DFT results

At the r2SCAN+rVV10 level, N2O adsorbed on Si-CH3-terminated a-SiO2 (4.1 Si-CH3 nm⁻²) (coverage 0.69 per nm², intact) (remark: one small patch, and a learned potential made the glass) shows a shortest nonbonded distance from adsorbate N to surface O of 3.00 Å, a largest change in N-O bond length on adsorption of -0.001 Å and a largest change in N-N bond length on adsorption of 0.000 Å.